Computed values

| Crystal | Space group | Case | Theory | Ionization energy [eV] |
|---|---|---|---|---|
| β-Si3N4 | P63/m | (0001) surface, 5.8 Å film | HSE06@PBE | 7.08 |
| B1 LiCl | - | (001) facet, film thickness 12.8 Å | LAK | 7.53 |